{"compound": "Al1 Cu1 Ta1", "space_group": "Imma", "method": "EAM (force field)", "remark": "doubtful: it relaxed to a cell whose proportions differ from the given one's by over 8%", "isotropic shear modulus μ (Hill approximation) [GPa]": 38.32, "E_Hill [GPa]": 104.0, "VRH Poisson's ratio": 0.358, "isotropic aggregate VP [km/s]": 4.186, "aggregate shear-wave velocity VS [km/s]": 1.970, "θD from the mean sound velocity [K]": 266.4}
{"compound": "Ac1 Cs2 La1 S1 Se3", "space_group": "Pm", "method": "PET-MAD-S 1.6 (machine-learned potential)", "isotropic shear modulus μ (Hill approximation) [GPa]": 20.26, "E_Hill [GPa]": 50.70, "highest Γ-point phonon frequency of the simulation cell [cm-1]": 202.7, "mixing enthalpy with respect to P2/m Cs2AcLaS4 and P2/m Cs2AcLaSe4 [meV/atom]": 6.899, "VRH Poisson's ratio": 0.251, "isotropic aggregate VP [km/s]": 3.434}